Calculated properties

With PBEsol, we obtain for Na2GeO3 (sodium metagermanate) (No. 36) ((001) biaxial strain, ε∥ = +2.25%, ε⊥ = 0) an average electron effective mass of 0.42 m_0.
With RPBE, we obtain for La4O4SSe (No. 10) (biaxially strained by +3.6% in the (001) plane) an average electron effective mass of 0.97 m_0.
Calculations on zinc-blende gallium monophosphide (No. 216) (applied [110]–[001] shear of +3%) with PBEsol+D3(BJ) (remark: doubtful) yield an average electron effective mass of 0.33 m_0. In experiments on GaP (F-43m), the electron mass is 0.25 m_e (n-type, cyclotron mass, B along [100], pulsed-field cyclotron resonance).
With PBE, we obtain for HgGa2Te4 (I-4) an average electron effective mass of 0.08 m_0.
With r2SCAN, we obtain for an atomically thin sheet of InGaTe2 (remark: doubtful) an average electron effective mass of 0.14 m_0.
With LDA, we obtain for PbBi2SnO6 (No. 146) (biaxially strained by +1% in the (10-10) plane) (remark: doubtful: the k-points may have missed a band edge, or a crossing of bands) an average electron effective mass of 0.91 m_0.
Calculations on CdScInO4 (No. 160) (uniaxial strain ε = +1.5% along [0001]) with PBE yield an average electron effective mass of 0.24 m_0.
With PBE, we obtain for CdSeO4 (cadmium selenate) (No. 63) (uniaxial strain ε = +2.25% along [100]) an average electron effective mass of 0.36 m_0.
With revPBE, we obtain for Zn2HgTe3 (No. 119) an average electron effective mass of 0.05 m_0.
Calculations on Zr2GeSiO8 (No. 82) (uniaxial strain ε = -3% along [100]) with LDA (remark: doubtful) yield an average electron effective mass of 1.57 m_0.
With r2SCAN, we obtain for SiP2O7 (silicon diphosphate) (No. 176) an average electron effective mass of 0.52 m_0.
Calculations on rock-salt silver monochloride (No. 225) with PBE+D3(BJ) yield an average electron effective mass of 0.27 m_0. In experiments on AgCl (Fm-3m), the electron mass is 0.43 m_e (polaron mass, cyclotron resonance).